r²SCAN predicts that Hg3Ga2S6 (space group C2, #5) has a volume per atom of 23.8 Å³ per atom.